DFT results

tetragonal Ir2RhNiAl4 in P4mm, tetragonal was studied in SevenNet-0 (machine-learned potential) (remark: without LO-TO splitting), where its highest phonon wavenumber at q = 0 (without LO–TO splitting) equals 403 cm-1.
Within PET-OMat-S (machine-learned potential), orthorhombic NaCaAlAs2 in Pmmm, orthorhombic (remark: doubtful: it relaxed to a cell whose proportions differ from the given one's by over 8%; without LO-TO splitting) is found to have a highest phonon wavenumber at q = 0 (without LO–TO splitting) of 282 cm-1.